Computed values

With rSCAN, we obtain for MgPbSnTe3 [P3m1] (-3% uniaxial strain along [0001]) a calculated smallest direct gap of 0.694 eV.